Simulation summary

r²SCAN predicts that ordered HfSn0.5Si0.5O4 in #44 has an average distance between Hf and its 6 nearest neighbours of 2.068 Å.
SOGGA predicts that a neutral La vacancy in La2Zn5Al3 in P-4m2 (40-atom cell, from the pure elements) (remark: doubtful: it includes the strain energy of another functional's geometry) has a formation enthalpy of 4.43 eV.
PBEsol gives MnFe2Ni3 in #12 (remark: doubtful) an average volume per atom of 10.7 Å^3/atom.
MACE-MPA-0 (machine-learned potential) predicts that the (100) face of Hf3Zr2Mn in #65 (4.9 Å thin film) has an E_surf of 1.33 J m⁻².
LDA gives Tl_Hg in ordered Mg0.75Hg0.25Se in #215 (1 of 4 replaced) (remark: doubtful: it includes the strain energy of another functional's geometry) a substitutional energy of 0.60 eV.
r²SCAN gives Ga substituting for In (site 2 of 3) in In3Al2PSb4 in Cm (1 in 9) a substitutional energy of -0.01 eV.
HSE06 gives the (100) face of RbKS in #62 (12.2 Å thin film) an E_vac − E_CBM of 0.73 eV.
r²SCAN gives neutral v_Ba in BaMgPdZn in #160 (cell size N_atoms = 32) a mean outward displacement of first-shell atoms from the defect site of -0.011 Å and a maximum displacement of a host atom from its unrelaxed position of 0.449 Å.